## Ni2BaGe (R-3m, #166)
r2SCAN meta-GGA results
enthalpy of formation: -0.38 eV atom⁻¹

## Cu2LaBaSi2 (P-3m1, #164)
r2SCAN meta-GGA results
enthalpy of formation: -0.50 eV atom⁻¹

## PtLaP (P63/mmc, #194)
r2SCAN meta-GGA results
enthalpy of formation: -1.55 eV atom⁻¹

## Sr4Ag3Zn (Pmm2)
r2SCAN meta-GGA results
enthalpy of formation: -0.27 eV atom⁻¹

## IrCrTi2 (P4/mmm, #123)
r2SCAN meta-GGA results
enthalpy of formation: -0.57 eV atom⁻¹

## CuY4TeSe2 (P2/m, #10)
r2SCAN+rVV10 results
enthalpy of formation: -1.44 eV atom⁻¹

## Cd(NO3)(OH)·H2O (Pbca, #61)
r2SCAN+rVV10 results
enthalpy of formation: -0.93 eV atom⁻¹

## K2PuW3O12 (R-3m)
r2SCAN+U results
enthalpy of formation: -2.43 eV atom⁻¹

## GaSc6As2 (P-62m, #189)
r2SCAN meta-GGA results
enthalpy of formation: -0.91 eV atom⁻¹

## Rh5La2B4 (Fmmm, #69)
r2SCAN meta-GGA results
enthalpy of formation: -0.76 eV atom⁻¹

## ZnGaAl4 (P21/m)
r2SCAN meta-GGA results
enthalpy of formation: 0.05 eV atom⁻¹

## cesium-intercalated graphite (CsC8) (P6222, #180)
r2SCAN meta-GGA results
enthalpy of formation: -0.08 eV atom⁻¹
measured: CsC8 (phase not stated): formation enthalpy -20.2 kcal/mol (298 K)

## GaCuPt2 (P4/mmm, #123)
r2SCAN meta-GGA results
enthalpy of formation: -0.52 eV atom⁻¹

## Al3Hf4Y2N3 (C2/c, #15)
r2SCAN meta-GGA results
enthalpy of formation: -1.22 eV atom⁻¹

## CoTi4N2 (Cmcm, #63)
r2SCAN meta-GGA results
enthalpy of formation: -1.29 eV atom⁻¹

## Sn2Cs2Ge2O7 (P-3m1, #164)
r2SCAN meta-GGA results
enthalpy of formation: -1.81 eV atom⁻¹

## NbAcNaN3 (C2/c, #15)
r2SCAN meta-GGA results
enthalpy of formation: -1.15 eV atom⁻¹

## In2PtSr2 (C2/m, #12)
r2SCAN meta-GGA results
enthalpy of formation: -0.72 eV atom⁻¹

## MgTl3Rb3Br8 (R-3m, #166)
r2SCAN+rVV10 results
enthalpy of formation: -1.48 eV atom⁻¹

## AuMn2Se4 (C2/m, #12)
r2SCAN meta-GGA results
enthalpy of formation: -0.54 eV atom⁻¹

## VCs2F4 (I4/mmm, #139)
r2SCAN+U results
enthalpy of formation: -3.02 eV atom⁻¹

## AgVOF4 (P21/c)
r2SCAN meta-GGA results
enthalpy of formation: -2.47 eV atom⁻¹

## Pt2RhGe3 (R-3c, #167)
r2SCAN meta-GGA results
enthalpy of formation: -0.46 eV atom⁻¹

## Hf3Ti2Sn3 (P63/mcm)
r2SCAN meta-GGA results
enthalpy of formation: -0.48 eV atom⁻¹